First-principles data

Crystal  Space group  Theory  Density of states within about 0.4 eV of the Fermi level [states/eV per atom]
HfKS₂  No. 166  MS0  0.357